Calculated properties

Within r2SCAN+DMFT at 600 K with a fixed double counting, MnGe5Te6Se (R3m) (double counting: fixed, bands: r2scan, kelvin: 600) (remark: with mostly assumed scattering) is found to have a paramagnet's power factor at 600 K by DMFT of 3.9 μW/(cm K²) and a paramagnet's electronic thermal conductivity at 600 K by DMFT of 7.8 W/(m K).

CrMnSi4 (P4/mmm) was studied in r2SCAN+DMFT at 600 K with a fixed double counting (remark: with mostly assumed scattering), where its paramagnet's power factor at 600 K by DMFT equals 2.5 μW/(cm K²) and its paramagnet's electronic thermal conductivity at 600 K by DMFT equals 5.9 W/(m K).

orthorhombic LiFe$_{2}$Ru$_{6}$Al$_{3}$ (No. 71) (double counting: fixed, bands: r2scan, kelvin: 600) was studied in r2SCAN+DMFT at 600 K with a fixed double counting (remark: with mostly assumed scattering), where its paramagnet's power factor at 600 K by DMFT equals 13.5 μW/(cm K²) and its paramagnet's electronic thermal conductivity at 600 K by DMFT equals 22.7 W/(m K).

Within r2SCAN+DMFT at 600 K with a fixed double counting, orthorhombic MnFeSi$_{4}$ (No. 64) (double counting: fixed, bands: r2scan, kelvin: 600) (remark: sensitive to the assumed scattering) is found to have a paramagnet's power factor at 600 K by DMFT of 11.4 μW/(cm K²).

Within r2SCAN+DMFT at 600 K with a fixed double counting, tetragonal iron monostannide (No. 123) (double counting: fixed, bands: r2scan, kelvin: 600) (remark: with mostly assumed scattering) is found to have a paramagnet's power factor at 600 K by DMFT of 0.1 μW/(cm K²) and a paramagnet's electronic thermal conductivity at 600 K by DMFT of 21.6 W/(m K).